Computed values

PBE+D3(BJ) run on tetragonal Sn3ZnO4 (space group I4mm, #107) finished: unit cell dimension a = 5.442 angstrom, cell length c = 9.213 angstrom, calculated density = 5.910 g cm⁻³, average distance from each atom to its closest neighbor = 2.102 angstrom, mean interlayer d-spacing = 4.606 angstrom
rev-vdW-DF2 run on trigonal WSeTe (space group P-3m1, #164), point defect Se_W⁰, 24-atom simulation cell, with respect to the elemental phases finished: defect formation enthalpy ΔHf = 3.37 eV